formula	system	method	remark	thermochemical reaction threshold ΔE(0 K) [eV]
the gas-phase dissociative ionization e⁻ + WF6(PMe3) → WF5(PMe3) + F⁺ + 2 e⁻	-	B2GP-PLYP-D3(BJ)//ωB97X-D3(BJ)	not checked against measurements	21.33
gas-phase dissociative ionization e⁻ + tBuI → CH3CICH3⁺ + CH3 + 2 e⁻	parent molecule: tert-butyl iodide	r2SCAN-D4//ωB97X-D3(BJ)	-	10.43
gas-phase dissociative ionization e⁻ + Ru(EtCp)Et(CO)2 → Ru(EtCp)Et(CO)⁺ + CO + 2 e⁻	-	PBE0-D3(BJ)//ωB97X-D3(BJ)	not checked against measurements	8.52
gas-phase dissociative ionization e⁻ + 4-MeOC6H4NH2 → C6H6N (SMILES Nc1cc[c]cc1) + OCH3⁺ (rearranged) + 2 e⁻	parent molecule: 4-methoxyaniline	r2SCAN-D4//ωB97X-D3(BJ)	-	11.40
the gas-phase dissociative ionization e⁻ + GaMe(nBu) → Ga(nBu)⁺ + CH3 + 2 e⁻	-	r2SCAN-D4//ωB97X-D3(BJ)	not checked against measurements	8.52
gas-phase EI fragmentation GaH2(NH2) + e⁻ → [GaH(NH2)]⁺ + H + 2e⁻	-	r2SCAN-D4//ωB97X-D3(BJ)	not checked against measurements	10.29
gas-phase dissociative ionization e⁻ + RuEt → Ru⁺ + C2H5 + 2 e⁻	-	ωB97M-V//ωB97X-D3(BJ)	not checked against measurements; a species has a lower, rearranged form; an atom's spin-orbit lowering may be too small	9.03
gas-phase dissociative ionization e⁻ + ReO2(OMe) → ReO2 + OCH3⁺ (rearranged) + 2 e⁻	-	CCSD(T)//ωB97X-D3(BJ)	not checked against measurements; some of this molecule's thresholds have a large triples correction	12.03
dissociative attachment of a free electron to SbS2 (gas phase, products SbS⁻ and S)	-	PBE0-D3(BJ)//ωB97X-D3(BJ)	not checked against measurements	0.76
the gas-phase dissociative ionization e⁻ + MoCl2(OH) → MoCl(OH)⁺ + Cl + 2 e⁻	-	ωB97M-V//ωB97X-D3(BJ)	not checked against measurements	12.06
gas-phase ion-pair formation e⁻ + Al(SiMe3)Cl2 → Al(SiMe3)Cl⁺ (rearranged) + Cl⁻ + e⁻	-	CCSD(T)//ωB97X-D3(BJ)	not checked against measurements	7.51
process GeH(OH)(g) + e⁻ → Ge(OH)(g) + H⁺(g) + 2e⁻	-	CCSD(T)//ωB97X-D3(BJ)	not checked against measurements	16.49
dissociation of an isolated AsO2Cl molecule into AsOCl and O⁻ upon capture of a free electron	-	PBE0-D3(BJ)//ωB97X-D3(BJ)	not checked against measurements	1.38
process CrO2Br2(g) + e⁻ → CrOBr2(g) + O⁺(g) + 2e⁻	-	PBE0-D3(BJ)//ωB97X-D3(BJ)	not checked against measurements; the double hybrid and the other functionals disagree	17.43
gas-phase dissociative electron attachment e⁻ + GeF(dmamp) → GeF + dmamp⁻	dmamp: 1-dimethylamino-2-methyl-2-propoxo	r2SCAN-D4//ωB97X-D3(BJ)	not checked against measurements	2.76
gas-phase electron-impact dissociative ionization e + CH3CF2CH3 → CH3CF2⁺ + CH3 + 2e	parent molecule: 2,2-difluoropropane	B2GP-PLYP-D3(BJ)//ωB97X-D3(BJ)	this method's mean absolute error is over its lab check's limit	11.71